Simulation summary

| compound | symmetry | method | ion-clamped dielectric constant | lowest zone-center optical phonon frequency [cm^-1] | highest zone-centre phonon wavenumber with the longitudinal-optical (LO) correction [cm^-1] |
|---|---|---|---|---|---|
| AgV3O8 | P21/m, No. 11 | r²SCAN | 6.14 | -24 | 1018 |